DFT results

## bare Mo(110) versus amorphous Si3N4 with 4.3 NH2 and 4.3 NH per nm², initial uptake of MoCl5 after the inhibitor 1,2,4-triazole (100 Pa; a full layer wherever it stays), precursor at 10 Pa
transition-state theory on optB88-vdW//r2SCAN+rVV10 (no better than guessing on published processes) results
remark: r2SCAN+rVV10 missed its lab check on sticking probabilities; first steps on ideal surfaces, not a film's selectivity; one patch of a glass that a learned potential made; the limits are for a further step that takes 1 s or no time; the slab has a lower form; this approach missed its lab check on selectivity; uptake on Mo(110) may be too high; uptake on Si3N4 may be too high
log10 uptake-rate ratio, Mo(110) over Si<sub>3</sub>N<sub>4</sub>, at 400 °C (lower bound): 12.6
log10 uptake-rate ratio, Mo(110) over Si<sub>3</sub>N<sub>4</sub>, at 550 °C (lower bound): 11.4
log10(uptake rate on Mo(110) / uptake rate on Si<sub>3</sub>N<sub>4</sub>) at 400 °C, upper limit: 16.7
log10(uptake rate on Mo(110) / uptake rate on Si<sub>3</sub>N<sub>4</sub>) at 550 °C, upper limit: 14.7